Computed values

ωB97X-D3(BJ) run on gaseous SnCl3(OH)⁻, doublet, anion of: trichloro(hydroxo)tin finished: highest Hirshfeld spin population on one Cl atom = 0.20, Hirshfeld spin population on the hydroxo ligand = 0.05
ωB97M-V//ωB97X-D3(BJ) run on gaseous MoClBr3, name: tribromochloromolybdenum finished: Mo 4d share of the orbital emptied by vertical ionization = 58 %, Br 4p share of the orbital emptied by vertical ionization = 31 %, Cl 3p share of the orbital emptied by vertical ionization = 8 %, root-mean-square radius of the orbital emptied by vertical ionization = 1.8 Å
HSE06-D3(BJ)//r2SCAN+rVV10 run on NH₂/NH-terminated amorphous Si₃N₄ (4.3 NH₂/nm², 4.3 NH/nm²), reaction [C5H7O2]* + MoCl5 → Cl* + [C5H7O2]MoCl4 at a full inhibitor layer of acetylacetone (enol) (bound by Hacac + NH2* → C5H7O2* + NH3; 3.4 per nm²), A = 1.16 nm² per cell (remark: not checked against measurements; a higher saddle may lie on the way; from a constrained structure, not a true saddle; its edge-sharing tetrahedra may be unusually reactive; one patch of a glass that a learned potential made; the slab has a lower form) finished: transition-state energy (relative to the separated reactants) = 2.84 eV, activation barrier (from the adsorbed state) = 4.29 eV
RPBE ΔSCF on r2SCAN+rVV10 geometries run on Mo(110), with half a layer of O in threefold hollows (2×1), C atom (in C8H10O2Ru; bonded to O and Ru) of reacted tricarbonyl(2,3-dimethylbutadiene)ruthenium (split into C8H10O2Ru (on Mo and O) and CO (on Mo)), coverage 0.89 per nm² (remark: its lab check passed, but had no case like this; other products may be lower) finished: core-level C 1s binding energy (from the Fermi level, calibrated to one measured line) = 286.26 eV
LAK on r2SCAN geometries run on a-In-Zn-O (cation ratio In:Zn = 1:1), O atom (neighbours Zn at 1.93 Å (which has 4 O), Zn at 1.97 Å (3 O), In at 2.18 Å (5 O), In at 2.34 Å (5 O); 2.77 Å from the defect) at an O vacancy (charge 0; the missing O was bonded to 2 In and 1 Zn; nearest metals Zn at 1.7 Å, In at 1.7 Å, In at 2.1 Å, In at 3.2 Å and In at 3.4 Å) (remark: such values missed their lab check; a learned potential made the glass) finished: quadrupole coupling C_Q of ¹⁷O = 2.38 MHz, field-gradient asymmetry η = 0.43
LAK on r2SCAN geometries run on amorphous In-Ga-Zn oxide (In:Ga:Zn = 1:2:1), Ga atom (bonded to 5 O at 1.87 to 2.17 Å), defect-free, quenched sample 1 (remark: such values missed their lab check; a learned potential made the glass) finished: quadrupole coupling C_Q of ⁷¹Ga = 6.5 MHz
r2SCAN+rVV10//rev-vdW-DF2 run on NHNH on the (101̄1) surface of ruthenium (remark: the same calculation in rev-vdW-DF2 missed its lab check) finished: adsorption energy (negative if bound) = -3.68 eV, formation energy (against NH3(g) and H2(g)) = -0.10 eV
ωB97X-D3(BJ) run on exchange reaction Ir(acac)(CO)₂ (g) + BCl₃ (g) → IrCl(CO)₂ (g) + BCl₂OC(CH₃)(CHC(CH₃)(O)) (g), acac: acetylacetonate finished: Ir-Cl distance (new bond in the first product) = 2.23 Å, Ir-Cl Mayer bond order (new bond in the first product) = 0.98, Hirshfeld charge on the Ir in the first product = 0.11 e, B-O distance (new bond in the second product) = 1.50 Å, B-O Mayer bond order (new bond in the second product) = 1.82, Hirshfeld charge on the B in the second product = 0.14 e
scalar-relativistic PBE0 run on isolated Na⁰–Ag⁰ atom pair, lowest electronic state found, relative to the separated-atom limit (remark: not checked against measurements) finished: interaction energy (1.8 Å apart) = 1.896 eV, interaction energy (2 Å apart) = 0.044 eV, interaction energy (2.2 Å apart) = -0.843 eV
rev-vdW-DF2 run on Co(CO)₃(NO)(ads) → Co(CO)₃(ads) + NO(ads) on CoSi₂(111) (Si termination, O precoverage 2.7 nm⁻²), in-plane cell area 1.12 nm² (remark: this method puts whole depositions too far uphill; the surface itself rearranges) finished: reaction energy (each species adsorbed separately) = -1.99 eV
RPBE run on NiAl in Pm-3m, in tension along [100], other stresses relaxed (remark: the same calculation in r2SCAN missed its lab check; in r2SCAN an instability sets in before the peak) finished: ideal tensile strength (first peak of the true stress) = 36.0 GPa
ωB97M-V without VV10//ωB97X-D3(BJ) run on gaseous FeCp2, name: bis(cyclopentadienyl)iron finished: dipole moment = 0.00 D, mean static electronic polarizability = 18.0 Å³
HSE06-D3//r2SCAN+rVV10 run on amorphous HfO₂ bearing 6.7 OH per nm², with adsorbed AlCl₃, 0.84 intact molecules per nm² (remark: not checked against measurements; one small patch, and a learned potential made the glass; counts from the monomer, though the vapour can be largely dimers; a bond of the surface opens) finished: adsorption energy (negative if bound) = -3.13 eV
PBEsol run on scandium trialuminide, densely packed, square-faceted A step on the (111) facet, L12 structure, unreconstructed, one layer high, from the vicinal (112) surface with terraces 6.7 Å wide, second lowest-energy edge termination in PBEsol at midway chemical potentials, whose least coordinated atom is Al with 7 neighbours, with 0.33 fewer Sc atoms per period than the crystal and its terraces would have finished: lowering of the step energy by relaxation (per period) = -3 meV, number of missing neighbours per period (within 3.46 Å, beyond the terraces') = 4, step period = 5.76 Å, step height = 2.35 Å
LC-ωPBE-D3(BJ)/SMD//B3LYP-D4 run on aqueous Si-O scission with F⁻ as the etching species (Si(OSiH₃)₃-OSiH₃ cluster for SiO₂), 3 additional explicit H₂O, etchant at 1 mol L⁻¹, associative reaction path (remark: this method missed its lab check; the change with temperature is unreliable) finished: log10 of the Eyring rate per bond in s⁻¹ (80 °C, 1 mol/L of etchant) = -2.3
ωB97M-V//r2SCAN+rVV10 run on Ta(NtBu)(NEt2)3 adsorbed on bare Ge(100), with buckled dimers (p(2×2)), 0.39 intact molecules per nm² (remark: the same calculation in r2SCAN+rVV10 missed its lab check) finished: adsorption energy (negative if bound) = -2.11 eV
PBEsol ΔSCF on r2SCAN+rVV10 geometries run on unpassivated silicon (100) in the p(2×2) tilted-dimer structure, C atom (bonded to H, 2 C and Mg; one of 4 alike) of intact adsorbed MgCp2, adsorption density 0.85 nm⁻² (remark: its lab check passed, but had no case like this; partly dissociated, with a bond stretched by over 18%; less sure, as electrons probably drifted into a level that the hole pulls down) finished: core-level C 1s binding energy (from the vacuum level of the adsorbate-free surface, calibrated to one measured line) = 289.78 eV
ωB97X-D3(BJ) run on gaseous GaH2(OtBu)⁺, doublet, cation of: (tert-butoxo)dihydridogallium finished: Ga-H distance (center to ligand) = 1.535 Å, Ga-O distance = 1.953 Å, H-Ga-H angle = 147 degrees, smallest H-Ga-O angle = 106 degrees, largest H-Ga-O angle = 107 degrees
r2SCAN run on amorphous In-Ga-Zn oxide (In:Ga:Zn = 1:1:4), O atom (bonded to 1 In and 3 Zn; 3.33 Å from the defect) at an O vacancy (charge 0; the missing O was bonded to 1 In, 1 Ga and 1 Zn; nearest metals In at 1.9 Å, Zn at 2.0 Å, Ga at 2.0 Å, Zn at 3.2 Å and Zn at 3.3 Å) (remark: not checked against measurements; a learned potential made the glass; it may ionize in a larger cell; with the core hole its sign may differ) finished: initial-state O 1s binding-energy shift (relative to its element's mean in the defect-free film) = 0.02 eV, initial-state O 1s binding-energy shift (relative to the same atom without the defect) = -0.17 eV
HSE06 on r2SCAN geometries run on glassy InGaZnO₄, Zn atom (bonded to 5 O; 2.68 Å from the defect) at interstitial H (charge -1; as H on metal; nearest metals In at 2.1 Å, In at 2.1 Å, Zn at 2.7 Å, Ga at 2.7 Å and In at 2.7 Å) (remark: such values missed their lab check; a learned potential made the glass; usually not the lowest form at this charge) finished: quadrupole coupling C_Q of ⁶⁷Zn = -19.2 MHz
r2SCAN-D4//ωB97X-D3(BJ) run on TaH₂Cl₂⁺ + Cl + 2e⁻ channel in electron ionization of gaseous TaH₂Cl₃ (remark: not checked against measurements) finished: thermochemical threshold energy at 0 K = 11.98 eV
HSE06 run on a-HfO₂/a-InGa₃Zn₂O₈ interface with a nearby oxygen vacancy, layer: amorphous HfO₂, distance from interface 2: 2.0 Å, bonded atoms: 3 Hf (remark: one site in one model; one charge is only metastable; not converged with the cell's size; a lower structure may be missing; this method missed its lab check; includes rebonding) finished: vertical level above valence band of amorphous InGa3Zn2O8 (charge +1 to +2) = 2.28 eV, relaxation energy after the vertical transition (charge +1 to +2) = 1.64 eV, mass-weighted displacement ΔQ between the charge states (+2/+1) = 8.0 amu^½ Å
r2SCAN + Landauer transport run on ruthenium on the aluminum sublattice at the asymmetric Σ75 boundary between (3 4̄ 0) and (2 1̄1 10) grains of CsCl-type RuAl misoriented by 52.2°, antisite coverage 1.5 atoms/nm², most stable arrangement identified (remark: this method missed its lab check on pure metals' clean boundaries; without spin, though a magnetic state lies lower) finished: specific resistance = 1.37 fΩ m², mean electron reflection probability (incident from the (3 -4 0) grain) = 65.0 %, mean electron reflection probability (incident from the (2 -11 10) grain) = 65.1 %, Landauer conductance per area = 0.4756 ×10¹⁵ S/m²
RPBE on rescaled r2SCAN geometries run on dimolybdenum nitride in I4₁/amd, free-standing (001) nanofilm (thickness 0.79 nm), 12 monolayers (remark: this method missed its lab check on elements' work functions) finished: work function = 3.59 eV